Within transition-state theory on ωB97M(2)//PBE0-D3(BJ), the gas-phase reaction WO2I2 + NH3 → WO2I(NH2) + HI (remark: not checked against measurements; the barrier from the reactants' complex may be much higher) is found to have a log10 of the pseudo-first-order rate coefficient (s⁻¹) at 200 °C under 100 Pa of the co-reactant of -6.3, a log10 of the pseudo-first-order rate coefficient (s⁻¹) at 300 °C under 100 Pa of the co-reactant of -4.8 and a log10 of the pseudo-first-order rate coefficient (s⁻¹) at 400 °C under 100 Pa of the co-reactant of -3.6.

Within transition-state theory on CCSD(T)//PBE0-D3(BJ), the gas-phase reaction Ta(NtBu)(NMe2)3 + HF → Ta(NtBu)F(NMe2)2 + HNMe2 (remark: not checked against measurements; the reactants first form a complex; the barrier from the reactants' complex may be much higher) is found to have a log10 of the pseudo-first-order rate coefficient (s⁻¹) at 200 °C under 100 Pa of the co-reactant of 5.6, a log10 of the pseudo-first-order rate coefficient (s⁻¹) at 300 °C under 100 Pa of the co-reactant of 5.1 and a log10 of the pseudo-first-order rate coefficient (s⁻¹) at 400 °C under 100 Pa of the co-reactant of 4.7.

Within transition-state theory on PBE0-D3(BJ), the gas-phase reaction Bi(OiPr)3 + H2O → Bi(OH)(OiPr)2 + iPrOH (remark: not checked against measurements; the barrier from the reactants' complex may be much higher) is found to have a log10 of the pseudo-first-order rate coefficient (s⁻¹) at 200 °C under 100 Pa of the co-reactant of 0.9, a log10 of the pseudo-first-order rate coefficient (s⁻¹) at 300 °C under 100 Pa of the co-reactant of 1.2 and a log10 of the pseudo-first-order rate coefficient (s⁻¹) at 400 °C under 100 Pa of the co-reactant of 1.4.

the gas-phase reaction Zr(MeCp)2Me(OMe) + HF → Zr(MeCp)MeF(OMe) + MeCpH was studied in transition-state theory on ωB97M(2)//PBE0-D3(BJ) (remark: not checked against measurements; the barrier from the reactants' complex may be much higher), where its log10 of the pseudo-first-order rate coefficient (s⁻¹) at 200 °C under 100 Pa of the co-reactant equals -4.1, its log10 of the pseudo-first-order rate coefficient (s⁻¹) at 300 °C under 100 Pa of the co-reactant equals -2.9 and its log10 of the pseudo-first-order rate coefficient (s⁻¹) at 400 °C under 100 Pa of the co-reactant equals -2.1.

Within transition-state theory on r2SCAN-D4//PBE0-D3(BJ), the gas-phase reaction NiBr2 + SiH4 → NiHBr + SiH3Br (remark: not checked against measurements; the saddle lies below the separated products; the program warned about an electronic state; oxidative addition wasn't searched) is found to have a log10 of the pseudo-first-order rate coefficient (s⁻¹) at 200 °C under 100 Pa of the co-reactant of -1.4, a log10 of the pseudo-first-order rate coefficient (s⁻¹) at 300 °C under 100 Pa of the co-reactant of -0.4 and a log10 of the pseudo-first-order rate coefficient (s⁻¹) at 400 °C under 100 Pa of the co-reactant of 0.4.

the gas-phase reaction ZrCp(NMe2)3 + H2O → Zr(NMe2)3(OH) + CpH was studied in transition-state theory on r2SCAN-D4//PBE0-D3(BJ) (remark: not checked against measurements; the barrier from the reactants' complex may be much higher), where its log10 of the pseudo-first-order rate coefficient (s⁻¹) at 200 °C under 100 Pa of the co-reactant equals -4.0, its log10 of the pseudo-first-order rate coefficient (s⁻¹) at 300 °C under 100 Pa of the co-reactant equals -2.9 and its log10 of the pseudo-first-order rate coefficient (s⁻¹) at 400 °C under 100 Pa of the co-reactant equals -2.1.

the gas-phase reaction TiCp(OMe)3 + NH3 → TiCp(NH2)(OMe)2 + MeOH was studied in transition-state theory on ωB97M(2)//PBE0-D3(BJ) (remark: not checked against measurements; the barrier from the reactants' complex may be much higher), where its log10 of the pseudo-first-order rate coefficient (s⁻¹) at 200 °C under 100 Pa of the co-reactant equals -6.3, its log10 of the pseudo-first-order rate coefficient (s⁻¹) at 300 °C under 100 Pa of the co-reactant equals -4.8 and its log10 of the pseudo-first-order rate coefficient (s⁻¹) at 400 °C under 100 Pa of the co-reactant equals -3.8.

Within transition-state theory on CCSD(T)//ωB97M-V, the gas-phase reaction Te(OtBu)2 + H2O → Te(OH)(OtBu) + tBuOH (remark: not checked against measurements; the barrier from the reactants' complex may be much higher) is found to have a log10 of the pseudo-first-order rate coefficient (s⁻¹) at 200 °C under 100 Pa of the co-reactant of -5.1, a log10 of the pseudo-first-order rate coefficient (s⁻¹) at 300 °C under 100 Pa of the co-reactant of -3.8 and a log10 of the pseudo-first-order rate coefficient (s⁻¹) at 400 °C under 100 Pa of the co-reactant of -2.9.

Within transition-state theory on ωB97M(2)//PBE0-D3(BJ), the gas-phase reaction Sn(iPr)(NMe2)3 + NH3 → Sn(iPr)(NH2)(NMe2)2 + HNMe2 (remark: not checked against measurements; the barrier from the reactants' complex may be much higher) is found to have a log10 of the pseudo-first-order rate coefficient (s⁻¹) at 200 °C under 100 Pa of the co-reactant of -3.8, a log10 of the pseudo-first-order rate coefficient (s⁻¹) at 300 °C under 100 Pa of the co-reactant of -2.7 and a log10 of the pseudo-first-order rate coefficient (s⁻¹) at 400 °C under 100 Pa of the co-reactant of -1.9.

Within transition-state theory on ωB97M(2)//ωB97M-V, the gas-phase reaction As(OEt)3 + H2O → As(OH)(OEt)2 + EtOH (remark: not checked against measurements; the barrier from the reactants' complex may be much higher) is found to have a log10 of the pseudo-first-order rate coefficient (s⁻¹) at 200 °C under 100 Pa of the co-reactant of -10.0, a log10 of the pseudo-first-order rate coefficient (s⁻¹) at 300 °C under 100 Pa of the co-reactant of -7.9 and a log10 of the pseudo-first-order rate coefficient (s⁻¹) at 400 °C under 100 Pa of the co-reactant of -6.5.

Within transition-state theory on CCSD(T)//PBE0-D3(BJ), the gas-phase reaction Ru(MeCp)(dmpd) + NH3 → Ru(MeCp)(NH2) + Hdmpd (dmpd: 2,4-dimethylpentadienyl) (remark: not checked against measurements; the saddle lies below the separated products; the barrier from the reactants' complex may be much higher) is found to have a log10 of the pseudo-first-order rate coefficient (s⁻¹) at 200 °C under 100 Pa of the co-reactant of -14.8, a log10 of the pseudo-first-order rate coefficient (s⁻¹) at 300 °C under 100 Pa of the co-reactant of -10.5 and a log10 of the pseudo-first-order rate coefficient (s⁻¹) at 400 °C under 100 Pa of the co-reactant of -7.4.

Within transition-state theory on ωB97M-V//PBE0-D3(BJ), the gas-phase reaction IrCp(CO)2 + NH3 → Ir(NH2)(CO)2 + CpH (remark: not checked against measurements; the saddle lies below the separated products; the barrier from the reactants' complex may be much higher) is found to have a log10 of the pseudo-first-order rate coefficient (s⁻¹) at 200 °C under 100 Pa of the co-reactant of -12.5, a log10 of the pseudo-first-order rate coefficient (s⁻¹) at 300 °C under 100 Pa of the co-reactant of -9.9 and a log10 of the pseudo-first-order rate coefficient (s⁻¹) at 400 °C under 100 Pa of the co-reactant of -8.1.